Simulation summary

- CuGeP2 (I-42d): PET-OMAD-S (machine-learned potential) minimum optical phonon frequency ω_min at the Γ point (imaginary modes negative) 91.60 1/cm
- RbZnAs (P63/mmc): vdW-DF-cx minimum optical phonon frequency ω_min at the Γ point (imaginary modes negative) 31.63 1/cm
- MgRhZn (Imma): MACE-MPA-0 (machine-learned potential) minimum optical phonon frequency ω_min at the Γ point (imaginary modes negative) 43.93 1/cm
- Cu3PTe4 (P-43m): r2SCAN minimum optical phonon frequency ω_min at the Γ point (imaginary modes negative) 53.69 1/cm
- BaZnGe (P63/mmc), same cell size and shape as CaZnGe: PET-MAD-S 1.6 (machine-learned potential) minimum optical phonon frequency ω_min at the Γ point (imaginary modes negative) 65.88 1/cm
- Sr2CdSn3 (Cm): HSE06 minimum optical phonon frequency ω_min at the Γ point (imaginary modes negative) 55.68 1/cm
- BeO (P42/mnm), (100) plane strained biaxially by +1.2%: PBEsol minimum optical phonon frequency ω_min at the Γ point (imaginary modes negative) 183.8 1/cm, Tr(κL)/3 at 300 K 192.1 W/m-K, 300 K lattice thermal conductivity (LTC) transverse to the c axis 152.1 W/m-K, c-axis phonon thermal conductivity κph at T = 300 K 272.1 W/m-K, mean κ_lat of the monoisotopic crystal at T = 300 K 193.9 W/m-K; vs experiment: unstrained BeO (P63mc): thermal conductivity 210 W/(m K) (density 2.8 g/cm3), thermal conductivity 210 W/(m K) (300 K); unstrained BeO (bromellite, P63mc): thermal conductivity 370 W/(m K) (in the basal plane)
- wurtzite BP (P63mc): SOGGA11 minimum optical phonon frequency ω_min at the Γ point (imaginary modes negative) 200.6 1/cm, relative permittivity εr (electronic contribution, averaged over directions) 9.530, isotropically averaged refractive index n(λ → ∞) 3.087, extraordinary minus ordinary refractive index 0.081; vs experiment: BP (F-43m): refractive index 3 (at 632.8 nm, 298 K, Brewster angle); BP (zinc-blende, F-43m): electronic permittivity 8.2
- Cu2InAlSe4 (I-4), +0.75% biaxial strain in the (001) plane: HSE06 minimum optical phonon frequency ω_min at the Γ point (imaginary modes negative) 59.56 1/cm
- 2H-TaS2, (0001) plane strained biaxially by -3%: rVV10 minimum optical phonon frequency ω_min at the Γ point (imaginary modes negative) 24.71 1/cm
- Cu2MnSiSe4 (I-42m), same cell size and shape as Cu2CdSiSe4: r2SCAN minimum optical phonon frequency ω_min at the Γ point (imaginary modes negative) 59.87 1/cm
- FeWB4 (Immm): PBEsol minimum optical phonon frequency ω_min at the Γ point (imaginary modes negative) -87.12 1/cm
- ZnGaAlS2O2 (C2), +2% equibiaxial strain in (001), other strain components zero: HSE06 minimum optical phonon frequency ω_min at the Γ point (imaginary modes negative) 98.12 1/cm
- Ti2In (Cmcm): HSE06 minimum optical phonon frequency ω_min at the Γ point (imaginary modes negative) 28.31 1/cm
- Y6BiO12 (R-3): MACE-MPA-0 (machine-learned potential) minimum optical phonon frequency ω_min at the Γ point (imaginary modes negative) 107.1 1/cm
- Rb2YScSe4 (P2/m): PET-OMAD-S (machine-learned potential) minimum optical phonon frequency ω_min at the Γ point (imaginary modes negative) 57.95 1/cm
- Li2SrI4 (C2/m): PET-OMat-S (machine-learned potential) minimum optical phonon frequency ω_min at the Γ point (imaginary modes negative) 26.43 1/cm
- Si4GeC3 (P-43m), (001) plane strained biaxially by -0.8%: PET-MAD-S 1.6 (machine-learned potential) minimum optical phonon frequency ω_min at the Γ point (imaginary modes negative) 231.0 1/cm
- Ti2VNi (P4/mmm): HSE06 minimum optical phonon frequency ω_min at the Γ point (imaginary modes negative) 161.8 1/cm
- NbV2Zn3 (C2/m): HSE06 minimum optical phonon frequency ω_min at the Γ point (imaginary modes negative) 143.0 1/cm
- NaSrScF6 (P312): HSE06 minimum optical phonon frequency ω_min at the Γ point (imaginary modes negative) 82.45 1/cm
- KHf2N3 (P-3m1): PBEsol minimum optical phonon frequency ω_min at the Γ point (imaginary modes negative) 70.44 1/cm, relative permittivity εr (electronic contribution, averaged over directions) 7.384, Tr(κL)/3 at 300 K 15.42 W/m-K, 300 K lattice thermal conductivity (LTC) transverse to the c axis 21.09 W/m-K, c-axis phonon thermal conductivity κph at T = 300 K 4.079 W/m-K, mean κ_lat of the monoisotopic crystal at T = 300 K 15.90 W/m-K
- Ba2CaS3 (Immm): PBEsol minimum optical phonon frequency ω_min at the Γ point (imaginary modes negative) 69.89 1/cm, relative permittivity εr (electronic contribution, averaged over directions) 5.112, isotropically averaged refractive index n(λ → ∞) 2.261
- Ba2SrIn2O6 (C2/m): SevenNet-0 (machine-learned potential) minimum optical phonon frequency ω_min at the Γ point (imaginary modes negative) -73.54 1/cm